Calculated properties

transition-state theory on r2SCAN+rVV10 predicts that the reaction O-H* + Ru(EtCp)2 → O-Ru(EtCp)* + EtCpH (Ru(EtCp)2 = bis(ethylcyclopentadienyl)ruthenium) at a full inhibitor layer of (diethylamino)trimethylsilane (bound by SiMe3(NEt2) + H* → SiC3H9* + C4H11N; 0.7 per nm²) on methylated amorphous SiO2 (a model of SiOCH), with 2.8 Si-CH3 and 1.4 OH per nm² (1.45 nm² cell, gas at 10 Pa) (remark: not checked against measurements; one patch of a glass that a learned potential made; the slab may have a lower form; with estimated vibrations) has a base-10 logarithm of the product desorption rate constant in s⁻¹ at 250 °C of 6.7 and a log10 of the fraction of impinging molecules that react at 250 °C of -22.7.
transition-state theory on r2SCAN+rVV10 gives the reaction Ru(dmbd)(CO)2* + H2 → Ru(dmbd)(CO)2(H2) (which leaves the surface) on amorphous Si3N4 with 4.3 NH2 and 4.3 NH per nm², carrying the product of Ru(dmbd)(CO)3 → Ru(dmbd)(CO)2* + CO (1.16 nm² slab cell, gas phase at 10 Pa) (remark: not checked against measurements; its edge-sharing tetrahedra may be unusually reactive; one patch of a glass that a learned potential made; the slab has a lower form) a base-10 logarithm of the product desorption rate constant in s⁻¹ at 250 °C of 12.4 and a log10 of the fraction of impinging molecules that react at 250 °C of -10.1.